Within DFT (r2SCAN), Sc6ZnGa3 intermetallic [#11] is found to have an energy of formation of -0.48 eV/atom.
MnGeTeO6 [#163] was studied in r2SCAN+U, where its energy of formation equals -1.67 eV/atom.
AgZn6Al intermetallic [#123] was studied in DFT (r2SCAN), where its energy of formation equals 0.02 eV/atom.
Within DFT (r2SCAN), Ca2NiRhSn4 intermetallic [#38] is found to have an energy of formation of -0.59 eV/atom.
Within DFT (r2SCAN), Ba8PdAgAu2 intermetallic [#10] is found to have an energy of formation of -0.43 eV/atom.
the strontium rhodium oxide Sr4Rh3O10 [#139] was studied in DFT (r2SCAN), where its energy of formation equals -1.95 eV/atom.
Ca5AgGa2 intermetallic [#140] was studied in DFT (r2SCAN), where its energy of formation equals -0.36 eV/atom.
Mo2RuPd [I4/mmm] was studied in DFT (r2SCAN), where its energy of formation equals 0.02 eV/atom.
Within r2SCAN+U, GeMoO2 [P2/c] is found to have an energy of formation of -1.35 eV/atom.
the copper telluride CuTe3 [#166] was studied in r2SCAN+rVV10, where its energy of formation equals 0.05 eV/atom.
Within DFT (r2SCAN), the potassium thallium mercury fluoride KTlHgF6 [#149] is found to have an energy of formation of -2.09 eV/atom.
RbZnIF2 [#63] was studied in r2SCAN+rVV10, where its energy of formation equals -2.20 eV/atom.
Gd2FeC2 [C2/m] was studied in DFT (r2SCAN), where its energy of formation equals -0.26 eV/atom.
the manganese molybdenum fluoride MnMoF5 [#15] was studied in r2SCAN+U, where its energy of formation equals -2.82 eV/atom.
YCuZn6 intermetallic [#166] was studied in DFT (r2SCAN), where its energy of formation equals -0.20 eV/atom.
Na6PtGe2 [R-3m] was studied in DFT (r2SCAN), where its energy of formation equals -0.24 eV/atom.
the potassium cerium vanadium oxide K4Ce3VO8 [#166] was studied in r2SCAN+U, where its energy of formation equals -2.72 eV/atom.
Within DFT (r2SCAN), Cu2ZnAl intermetallic [#123] is found to have an energy of formation of -0.18 eV/atom.
Within r2SCAN+rVV10, ThSb [Pm-3m] is found to have an energy of formation of -0.95 eV/atom.
La2SnTe4 [C2/m] was studied in r2SCAN+rVV10, where its energy of formation equals -1.30 eV/atom.
Within DFT (r2SCAN), Y8In intermetallic [#139] is found to have an energy of formation of -0.07 eV/atom.
Within DFT (r2SCAN), LaNi2GeAs [P4/nmm] is found to have an energy of formation of -0.85 eV/atom.
Within DFT (r2SCAN), CaPdAuGa2 intermetallic [#119] is found to have an energy of formation of -0.66 eV/atom.
Within r2SCAN+rVV10, the thallium lead copper chloride Tl2PbCuCl6 [#107] is found to have an energy of formation of -1.11 eV/atom.